First-principles data

Hf4MoWPb2 (P4/mmm); r2SCAN meta-GGA; volume: 20.3 A^3/atom
Zr4Al (I4/m); optB88-vdW; computed band gap: 0.00 eV
Fe4Pd4Ni5 (I4/m), (100)-oriented surface, film 9.4 angstroms in thickness; DFT (PBEsol); mean nearest-neighbour distance: 2.437 Å; separation of the film's two opposite outermost atomic planes: 8.419 Å; minimum interatomic distance: 2.330 Å
GaAl2PSb2 (P3m1), Mg atom occupying an Al lattice site (MgAl) (next to 4 Sb), on 1 of 18 sublattice sites; SevenNet-0+D3(BJ) (machine-learned potential); substitution energy: -0.08 eV
Nb4GeC2Sb (P-6m2), neutral missing C atom (VC), 32-atom cell, chemical potentials of the pure elements; MACE-MPA-0 (machine-learned potential); formation energy E_f: 1.72 eV
CuAl2-type Ta2Ni, Ru atom occupying a Ni lattice site (RuNi), on 1 of 8 sublattice sites; PET-OMat-S (machine-learned potential); substitution energy: 0.26 eV
Hf3Ta3NbC7 (I4mm), P substituting for C (site 1 of 7), 14.3% P; DFT (PBEsol); DOS within ~0.4 eV of E_F: 0.293 states/eV per atom
Hf2TiN3 (P21/m), S atom occupying a N lattice site (SN) (next to 5 Hf and 1 Ti), on 1 of 12 sublattice sites; MS-PBEl; DOS within ~0.4 eV of E_F: 0.349 states/eV per atom
NaReF6 (Fm-3m); r2SCAN meta-GGA; volume: 17.9 A^3/atom
Fe2Co2Ni (I4mm), (100)-oriented surface, film 7.4 angstroms in thickness; DFT (PBEsol); DOS within ~0.2 eV of E_F: 1.069 states/eV per atom; spin polarization around the Fermi energy: -59.16 %; maximum site-projected spin moment: 2.860 μ_B
GaAl3N3As (P3m1); DFT (PBEsol); volume: 13.1 A^3/atom
Ti2Ga (Cmcm), Hf atom occupying a Ti lattice site (HfTi) (next to 4 Ga and 8 Ti), on 1 of 24 sublattice sites; HSE06 hybrid DFT; substitution energy: 0.59 eV